| compound | space group | system | experiment | theory | remark | formation energy [eV per atom] |
|---|---|---|---|---|---|---|
| Fe3CoN4 | P-43m | - | - | PET-OMat-S (machine-learned potential) | - | -0.2 |
| Sc3WHf3N8 | R-3m | - | - | PBEsol | - | -1.8 |
| NiPdAuZn₃ | I4/mmm | - | - | LDA | doubtful: it includes the strain energy of another functional's geometry | -0.3 |
| In₂AlAs₂Sb | Cm | - | - | HSE06 | - | -0.4 |
| Cu₂HgSiSeSTe₂ | Cm | - | - | HSE06 | - | -0.3 |
| InAl₂P₂As | P6₃mc | - | - | r2SCAN | - | -0.6 |
| HfCo₆Si₆ | P6/mmm | - | - | PBEsol | - | -0.7 |
| VSb3Se8 | R-3m | sheet, 1 layer | - | r2SCAN | doubtful: it includes the strain energy of another functional's geometry | -0.4 |
| Li3AlGa2O6 | Cm | - | - | PBEsol | - | -2.1 |
| Ca₂Zn₃ | Immm | - | - | PET-MAD-S 1.6 (machine-learned potential) | - | -0.3 |
| Hf2Co4Ga3 | C2/m | - | - | PET-OMat-S (machine-learned potential) | - | -0.4 |
| Zr₂AuAg | I4/mmm | - | - | r²SCAN+SOC | doubtful: it includes the strain energy of another functional's geometry | -0.3 |
| ZnAs₂ | P4₃2₁2 | - | ZnAs2 (P21/c): formation enthalpy = -7.6 kcal/mol (298 K) | SCAN+rVV10 | doubtful: it includes the strain energy of another functional's geometry | -0.2 |
| Hf6Al2N | Fm-3m | - | - | TM | doubtful: it includes the strain energy of another functional's geometry | -0.6 |
| MgCd₂Hg₂Te₅ | Imm2 | - | - | PET-OMAD-S (machine-learned potential) | - | -0.4 |
| ordered Hf₀.₅Zr₀.₅O | P321 | - | - | r2SCAN | - | -2.8 |
| HfAgZn | P-6m2 | - | - | PBEsol | - | -0.1 |
| ZrTi₂Te₄ | C2/m | - | - | PBEsol | - | -0.8 |
| Pb₅Sn₃SeTe₇ | R3m | - | - | HSE06 | doubtful: it includes the strain energy of another functional's geometry | -0.4 |
| Mg₂SeI₂ | P-3m1 | - | - | rVV10 | - | -1.3 |
| CeIr₂Ge₂ | P4/nmm | - | - | SevenNet-l3i5 (machine-learned potential) | - | -0.8 |
| IrAg₂CuAl₄ | P3m1 | - | - | r2SCAN | - | -0.3 |
| YbB₆ | Pm-3m | - | - | PBEsol | - | -0.5 |
| La₃SnSb₂ | Immm | - | - | LDA | doubtful: it includes the strain energy of another functional's geometry | -1.0 |
| Y9Al3SO2 | P-3m1 | - | - | HSE06 | - | -1.2 |
| Ge5Si2C9 | Pm | - | - | PBEsol | - | 0.7 |
| Rb2TlBr3 | Immm | - | - | r2SCAN | - | -1.7 |
| NiCuAl2 | Fm-3m | - | - | PBEsol | - | -0.5 |
| Al₅GaS₆ | Cm | - | - | PET-OMAD-S+D3(BJ) (machine-learned potential) | - | -0.9 |
| Al₅N₂PAs₂ | Imm2 | - | - | SevenNet-l3i5 (machine-learned potential) | - | -0.6 |
| Al2SiO5 | Pnnm | - | formation enthalpy = -2589.7 kJ/mol (andalusite, 298 K) | mBEEF | doubtful: it includes the strain energy of another functional's geometry | -3.3 |
| Ba₃SrTa₂O₉ | P-3m1 | - | - | r2SCAN | - | -3.3 |